BaTiSi3O9(0001) (P-6c2) on Na2O(111) (Fm-3m); r²SCAN+rVV10 with HSE06 band edges; valence-band offset (BaTiSi3O9 minus Na2O) -1.83 eV; conduction-band offset (BaTiSi3O9 minus Na2O) -0.352 eV
SiGe(110) (F-43m) on AlInN2(100) (Pmc2_1) [wurtzite (11-20)]; r²SCAN+rVV10 with HSE06 band edges; valence-band offset (SiGe minus AlInN2) 1.67 eV; conduction-band offset (SiGe minus AlInN2) 0.161 eV
PtO2(100) (Pnnm) on GaAs(110) (F-43m); r²SCAN+rVV10 with HSE06 band edges; valence-band offset (PtO2 minus GaAs) -1.12 eV; conduction-band offset (PtO2 minus GaAs) -0.315 eV
AgInO2(01-12) (R-3m) on PbS(100) (Fm-3m); r²SCAN+rVV10 with HSE06 band edges; valence-band offset (AgInO2 minus PbS) -1.37 eV; conduction-band offset (AgInO2 minus PbS) -0.196 eV
P4/nmm LaSF(001) on Fm-3m PbS(100); r²SCAN+rVV10 with HSE06 band edges; valence-band offset (LaSF minus PbS) -1.58 eV; conduction-band offset (LaSF minus PbS) 0.335 eV
NaTmS2(10-14) (R-3m) on Ge(100) (Fd-3m); r²SCAN+rVV10 with HSE06 band edges (remark: 4f levels left out); valence-band offset (NaTmS2 minus Ge) -2.66 eV; conduction-band offset (NaTmS2 minus Ge) -0.164 eV
P21/c NdS2(100) on P63/mmc WSe2(0001); r²SCAN+rVV10 with HSE06 band edges (remark: 4f levels left out); valence-band offset (NdS2 minus WSe2) -0.814 eV; conduction-band offset (NdS2 minus WSe2) -1.21 eV
Bi2Se3(0001) (R-3m) on Rb2SnCl6(111) (Fm-3m); r²SCAN+rVV10 with HSE06 band edges; valence-band offset (Bi2Se3 minus Rb2SnCl6) 2.13 eV; conduction-band offset (Bi2Se3 minus Rb2SnCl6) -1.43 eV
Fm-3m CaO(100) on F-43m CdTe(110), fit 2; r²SCAN+rVV10 with HSE06 band edges; valence-band offset (CaO minus CdTe) -0.831 eV; conduction-band offset (CaO minus CdTe) 3.19 eV
MoTe2(0001) (P6_3/mmc) on ZnF2(100) (P4_2/mnm); r²SCAN+rVV10 with HSE06 band edges; valence-band offset (MoTe2 minus ZnF2) 4.97 eV; conduction-band offset (MoTe2 minus ZnF2) 0.0286 eV
CaTiO3(100) (Pnma) on La2Si2O7(011) (P2_1/c), coincidence cell 2; r²SCAN+rVV10 with HSE06 band edges; valence-band offset (CaTiO3 minus La2Si2O7) -0.404 eV; conduction-band offset (CaTiO3 minus La2Si2O7) -3.43 eV
InGaO3(0001) (P6_3/mmc) on SrTe(100) (Fm-3m), coincidence cell 2; r²SCAN+rVV10 with HSE06 band edges; valence-band offset (InGaO3 minus SrTe) -3.75 eV; conduction-band offset (InGaO3 minus SrTe) -2.65 eV
YTaO4(010) (P2/c) on Ge(111) (Fd-3m); r²SCAN+rVV10 with HSE06 band edges; valence-band offset (YTaO4 minus Ge) -4.78 eV; conduction-band offset (YTaO4 minus Ge) 0.182 eV
FeP2(101) (Pnnm) on BeTe(100) (F-43m); r²SCAN+rVV10 with HSE06 band edges; valence-band offset (FeP2 minus BeTe) -0.182 eV; conduction-band offset (FeP2 minus BeTe) -0.951 eV
Ba2ZnN2(001) (I4/mmm) on CaSe(100) (Fm-3m); r²SCAN+rVV10 with HSE06 band edges; valence-band offset (Ba2ZnN2 minus CaSe) -0.0920 eV; conduction-band offset (Ba2ZnN2 minus CaSe) -1.75 eV
Mg2Ge(110) (Fm-3m) on CuGaS2(110) (I-42d), coincidence cell 2; r²SCAN+rVV10 with HSE06 band edges; valence-band offset (Mg2Ge minus CuGaS2) 0.818 eV; conduction-band offset (Mg2Ge minus CuGaS2) -0.945 eV
SrZrO3(010) (Pnma) on MgO(100) (Fm-3m); r²SCAN+rVV10 with HSE06 band edges; valence-band offset (SrZrO3 minus MgO) -0.345 eV; conduction-band offset (SrZrO3 minus MgO) -1.73 eV
CaHCl(001) (P4/nmm) on ZnO(10-10) (P6_3mc), coincidence cell 2; r²SCAN+rVV10 with HSE06 band edges; valence-band offset (CaHCl minus ZnO) -0.632 eV; conduction-band offset (CaHCl minus ZnO) 1.77 eV
NaBr(110) (Fm-3m) on Mg2GeO4(110) (Fd-3m); r²SCAN+rVV10 with HSE06 band edges; valence-band offset (NaBr minus Mg2GeO4) 0.717 eV; conduction-band offset (NaBr minus Mg2GeO4) 0.806 eV
Sr3P2O8(01-12) (R-3m) on SrO(100) (Fm-3m); r²SCAN+rVV10 with HSE06 band edges; valence-band offset (Sr3P2O8 minus SrO) -1.98 eV; conduction-band offset (Sr3P2O8 minus SrO) 0.778 eV
PbI2(0001) (P6_3mc) on Al2O3(01-12) (R-3c), coincidence cell 2; r²SCAN+rVV10 with HSE06 band edges; valence-band offset (PbI2 minus Al2O3) 1.65 eV; conduction-band offset (PbI2 minus Al2O3) -4.34 eV
KH(110) (Fm-3m) on BaSnO3(110) (Pm-3m), coincidence cell 4; r²SCAN+rVV10 with HSE06 band edges; valence-band offset (KH minus BaSnO3) 2.21 eV; conduction-band offset (KH minus BaSnO3) 4.14 eV
Cmcm La3TaO7(100) on P4/nmm WO3(001); r²SCAN+rVV10 with HSE06 band edges; valence-band offset (La3TaO7 minus WO3) 1.26 eV; conduction-band offset (La3TaO7 minus WO3) 4.52 eV
P63cm YInO3(10-10) on I-4 Cu2ZnGeTe4(100); r²SCAN+rVV10 with HSE06 band edges; valence-band offset (YInO3 minus Cu2ZnGeTe4) -2.57 eV; conduction-band offset (YInO3 minus Cu2ZnGeTe4) 0.611 eV